{"compound": "Si(100)-(2×1):H (one H per dimer atom)", "system": "reaction Si-H* + AlMe2(OiPr) → Si-Me* + AlHMe(OiPr) (ligand's swap with surface hydrogen), 1.18 nm² surface cell", "method": "transition-state theory on r2SCAN+rVV10", "remark": "not checked against measurements", "base-10 logarithm of the forward reaction rate constant (s⁻¹) from the adsorbed complex at 100 °C": -2.5, "base-10 logarithm of the forward reaction rate constant (s⁻¹) from the adsorbed complex at 200 °C": 0.4, "base-10 logarithm of the forward reaction rate constant (s⁻¹) from the adsorbed complex at 300 °C": 2.3, "base-10 logarithm of the forward reaction rate constant (s⁻¹) from the adsorbed complex at 400 °C": 3.7}